The (110) surface of InSn2Te4 in I-42d (7.4 Å film) was studied in HSE06 hybrid DFT, where its theoretical band gap equals 0.00 eV.

Nb3W2Mo in P4mm was studied in HSE06 hybrid DFT, where its density of states N(E) averaged over approximately EF ± 0.4 eV equals 0.594 states/eV per atom.

Within HSE12, Al_Ni (q = 0) (site 1 of 3) in Al6Cu2Ni3Co in Amm2 (24-site supercell) is found to have a density of states N(E) averaged over approximately EF ± 0.4 eV of 0.152 states/eV per atom, a spin polarization around the Fermi energy of -10.59 %, a total magnetization of the cell of 2.401 Bohr magnetons and a highest spin magnetic moment among all atomic sites of 1.475 Bohr magnetons.

Within DFT (PBEsol), Nb8Ge in Fmmm is found to have a density of states N(E) averaged over approximately EF ± 0.4 eV of 0.989 states/eV per atom.